Formula; Case; Method; Remark; Harmonic average of the effective mass of holes over crystal directions [m_0]
Mo2S3Se; 2D form; PBE; doubtful; 0.611